Calculated properties

Formula; Symmetry; Case; Theory; Remark; Result
RP-type layered perovskite Sr3Zr2O7; -; (001) film at +2% biaxial strain, space group Cmc21, the ideal Ruddlesden-Popper cell's axes a ≤ b; r2SCAN+rVV10; not checked against measurements; "lattice parameter a 4.190 Å; unit-cell edge length b 4.190 Å; c lattice parameter 20.517 Å; V_cell/Z 180.09 Å3; average cation–anion–cation bond angle between linked octahedra 159.0 degrees"
aminated (001) surface of monoclinic HfO2 with bridging NH2 and OH densities of 3.8 and 3.8 nm⁻², respectively; -; reaction NH2* + aniline → NHPh* + NH3, 1.06 nm² supercell, gas pressure 10 Pa; transition-state theory on optB88-vdW//r2SCAN+rVV10; "r2SCAN+rVV10 missed its lab check on sticking probabilities; the slab has a lower form"; "log₁₀ of the net reaction rate per surface site (s⁻¹) at 150 °C, side reactions ignored 0.8; log₁₀ of the net reaction rate per surface site (s⁻¹) at 250 °C, side reactions ignored 0.5; log₁₀ of the net reaction rate per surface site (s⁻¹) at 350 °C, side reactions ignored 0.3; log₁₀ of the net reaction rate per surface site (s⁻¹) at 450 °C, side reactions ignored 0.2"
gas-phase dissociative electron attachment e⁻ + ZrCl3(OPh) → ZrCl2(OPh) + Cl⁻; -; -; r2SCAN-D4//ωB97X-D3(BJ); not checked against measurements; thermochemical threshold at 0 K 1.44 eV
amorphous In-Ga-Zn oxide (In:Ga:Zn = 3:1:2); -; "In atom (bonded to 5 O; to 6 O without the defect; 2.37 Å from the defect) at an O vacancy (charge 0; the missing O was bonded to 4 In; nearest metals In at 1.7 Å, In at 2.1 Å, In at 2.2 Å, In at 2.4 Å and Ga at 3.4 Å)"; HSE06 on r2SCAN geometries; "such values missed their lab check, which had only other elements; a learned potential made the glass; includes a lasting rearrangement of the glass"; quadrupole coupling constant C_Q of ¹¹⁵In 176 MHz
Ga-substituted wurtzite Al0.67Sc0.33N (8.33% cation-site substitution); -; single-domain (0001) epitaxial film, +3% biaxial strain, alloy modeled by one Al28Sc16Ga4N48 SQS; PBEsol; not checked against measurements; "stiffness tensor element c11 273 GPa; stiffness tensor element c12 136 GPa; stiffness tensor element c13 129 GPa; stiffness tensor element c33 122 GPa; stiffness tensor element c44 116 GPa"
aqueous conversion of [Mn(C3H4N2)(H2O)5]²⁺ (octahedral, sextet, ligand bound by 1 ring N, protonated at ring N) to [Mn(C3H4N2)(H2O)6]²⁺ (pentagonal bipyramidal, sextet, ligand bound by 1 ring N, protonated at ring N); -; "balanced by liquid water; ligand, in any protonation state: pyrazole"; ωB97M-V/SMD//B3LYP-D4 with no outer waters; not checked against measurements; standard Gibbs free energy change at 25 °C 23.8 kJ mol⁻¹
aqueous [Sr(OH)2(H2O)6] complex; -; distorted square antiprismatic, singlet; B3LYP-D4/C-PCM with no outer waters; -; "bond distance d(O–H) for the H with the most positive atomic charge 0.970 Å; E_ZPE 422.9 kJ mol⁻¹; ligancy of Sr 8"
gas-phase dissociative electron attachment e⁻ + TiCl4(OMe2) → TiCl3(OMe2)⁻ + Cl; -; -; PBE0-D3(BJ)//ωB97X-D3(BJ); not checked against measurements; thermochemical threshold at 0 K 1.65 eV
amorphous InGaZnO4 of low density (5.53 g/cm³); -; "O atom (bonded to 3 In and 1 Zn; 3.10 Å from the defect) at an O vacancy holding two H (charge +2; as one H on metal and a hydroxyl; the missing O was bonded to 2 In, 1 Ga and 1 Zn; nearest metals Ga at 1.7 Å, Zn at 2.0 Å, In at 2.6 Å, In at 2.9 Å and Ga at 3.1 Å)"; HSE06 on r2SCAN geometries; "such values missed their lab check; a learned potential made the glass"; ¹⁷O quadrupolar coupling constant C_Q -2.17 MHz
zinc-blende GaAs; F-43m; O on As's site next to a vacancy of Ga, charge 0, spin 1, about Cs symmetry, nucleus: As with 4 Ga at 2.45 to 2.48 Å, 4.11 Å from the atom with the most spin, mean of 2 alike; DD-PBE0 on HSE06 geometries; -; "⁷⁵As nuclear quadrupole coupling constant 15.2 MHz; integrated spin magnetization in the atom's Voronoi volume 0.043 electrons"
amorphous indium-zinc oxide (1:2 In:Zn); -; "Zn atom (neighbours O at 1.89, 1.93 and 1.97 Å; nearest metal Zn at 2.77 Å; 2.26 Å from the defect) at an O vacancy (charge +1; the missing O was bonded to 2 In and 2 Zn; nearest metals In at 2.0 Å, Zn at 2.3 Å, Zn at 2.5 Å, In at 2.7 Å and Zn at 3.2 Å)"; LAK on r2SCAN geometries; "not checked against measurements; a learned potential made the glass; it may ionize in a larger cell; the isotropic part lacks core polarization; this form is never the stable one in HSE06"; "contact hyperfine coupling to the Zn-67 nucleus 86.0 MHz; ⁶⁷Zn hyperfine coupling Axx (smallest-magnitude principal value) 77.0 MHz; principal ⁶⁷Zn HFCC (middle in magnitude) 80.0 MHz; largest-magnitude ⁶⁷Zn A-tensor principal component 101 MHz"
interstitial H in the subsurface of Al-terminated RuAl(100); -; least strongly bound atom of the H adlayer (9.8 nm⁻², 7 per cell), lowest-energy site at a depth of up to 2.15 Å, other adatoms remaining on the surface; rev-vdW-DF2; -; "maximal host-lattice displacement u_max produced jointly by all H atoms in the cell 0.29 Å; energy cost of the host-lattice distortion caused by all H atoms in the cell together 0.97 eV"
Si(110), with one H on each top Si atom; -; PH3 adsorbed, 1.25 nm² cell, gas at 10 Pa; transition-state theory on HSE06-D3(BJ)//r2SCAN+rVV10; not checked against measurements; log10 of the equilibrium fractional coverage by the intact molecule at 250 °C, ignoring reactions -7.9
decomposition of adsorbed AlCp(CH3CH(CH2)CH3)2 to adsorbed AlCp(CH3CH(CH2)CH3) and adsorbed CH3CH(CH2)CH3 on the Al/Ni-terminated (110) surface of NiAl; -; -; optB88-vdW//rev-vdW-DF2; this method puts whole depositions too far uphill; reaction energy for separately adsorbed reactants and products -0.14 eV
BaF2 (111) surface; -; reaction BaI* + F* → Ba vacancy + BaFI(g) at a top Ba atom (originally bonded to 7 F), cell area 1.48 nm²; rev-vdW-DF2//r2SCAN+rVV10; not checked against measurements; energy required for desorption of the etch product 5.44 eV
amorphous In-Ga-Zn-O (In:Ga:Zn = 2:2:1); -; "O atom (bonded to 1 In, 1 Ga and 1 Zn; to 2 Ga and 1 Zn without the defect; 2.74 Å from the defect) at interstitial H (charge -1; as H on metal; nearest metals Ga at 1.6 Å, Ga at 2.4 Å, Zn at 2.5 Å, Zn at 3.0 Å and In at 3.5 Å)"; r2SCAN; "such values missed their lab check; a learned potential made the glass; usually not the lowest form at this charge; includes a lasting rearrangement of the glass"; "¹⁷O quadrupolar coupling constant C_Q -4.99 MHz; asymmetry parameter η of the electric field gradient tensor 0.72"
BN; F-43m; Mo on B's site, charge +1, 2 unpaired electrons, no free-carrier scattering, 1e20 defects/cm³; r2SCAN + T-matrix and Boltzmann transport; "this method missed its lab check on dopants that give free carriers; the defect's scattering is probably a little low; leaves out scattering by the defect's spin or reorientation"; LTC at room temperature with the defect modelled solely by changes in interatomic force constants 361 W/(m K)
an isolated pair of neutral As and Xe atoms; -; lowest electronic state found; scalar-relativistic r2SCAN; -; "energy of the next electron configuration found above the lowest at 0.7 Å separation 0.59 eV; energy of the next electron configuration found above the lowest at 0.8 Å separation 0.57 eV; energy of the next electron configuration found above the lowest at 2.4 Å separation 0.74 eV; energy of the next electron configuration found above the lowest at 2.6 Å separation 0.01 eV; energy of the next electron configuration found above the lowest at 2.8 Å separation 0.60 eV"
Si (Fd-3m) doped with 1.85 at.% substitutional Bi (9.2×10²⁰ cm⁻³); -; neutral dopants in a periodic supercell, undoped r2SCAN lattice parameters, without SOC; HSE06 on r2SCAN geometries; not checked against measurements; Fermi energy measured from the bottom of the conduction band in the dopant-free host with as many added electrons and a uniform neutralizing background 0.269 eV
β-Si3N4; -; V_N–V_Si complex, nitrogen site having 3 silicon neighbours, mean distance 1.73 Å, excess of spin-up over spin-down worth 0 μB at charge -1 and 1 μB at charge -2, charge -1 relaxed to a metastable form; HISS; "one charge is never the lowest (negative U); such values missed their lab check"; "vertical optical emission energy, conduction band to defect, charge -1 before capture 3.36 eV; vertical optical transition energy for electron ionization at q = -2 5.38 eV; vertical emission energy for recombination of a valence band hole with the defect in charge state -2 1.25 eV; Franck-Condon photoionization energy for hole release from charge -1 3.26 eV"
cubic diamond (C); -; Be_C defect, spin-polarized, total moment 1 μB at charge state -1 and 0 μB at charge state -2; HSE06; such values missed their lab check; "PL FWHM (0 K, electron capture, initial charge -1) 0.49 eV; photoluminescence linewidth at 0 K for recombination of a valence-band hole with the defect in charge state -2 0.44 eV"
amorphous In-Ga-Zn-O (In:Ga:Zn = 1:1:2); -; "O atom (bonded to 1 In and 3 Zn; 3.20 Å from the defect) at an O vacancy holding one H (charge +1; as H on metal; the missing O was bonded to 1 Ga and 2 Zn; nearest metals Ga at 1.8 Å, Zn at 2.0 Å, Zn at 2.5 Å, Zn at 3.5 Å and Zn at 3.7 Å)"; r2SCAN; "not checked against measurements; a learned potential made the glass; without the cell's charged background, about 0.2 eV higher per unit of positive charge; with the core hole its sign may differ"; "initial-state ΔBE(O 1s) vs. the O mean in the defect-free film 0.29 eV; ΔEB(O 1s, initial state) with respect to the same site in the defect-free cell 0.41 eV"
Hf2PbC; P63/mmc; -; HSE06; not checked against measurements; "resistivity–mean free path product for transport along a, constant-λ approximation 9.98 ×10⁻¹⁶ Ω m²; ρ₀λ product along c (constant mean free path approximation) 38.7 ×10⁻¹⁶ Ω m²; direction-averaged ρ₀λ product (constant mean free path approximation) 13.3 ×10⁻¹⁶ Ω m²"
amorphous In-Ga-Zn oxide (In:Ga:Zn = 10:1:1); -; "O atom (bonded to 2 In and 1 Ga; 3.04 Å from the defect) at an O vacancy (charge 0; the missing O was bonded to 2 In and 1 Zn; nearest metals In at 1.7 Å, In at 1.9 Å, Zn at 2.1 Å, In at 3.4 Å and In at 3.5 Å)"; r2SCAN; "not checked against measurements; a learned potential made the glass; it may ionize in a larger cell; with the core hole its sign may differ"; "initial-state ΔBE(O 1s) vs. the O mean in the defect-free film -0.35 eV; ΔEB(O 1s, initial state) with respect to the same site in the defect-free cell 0.06 eV"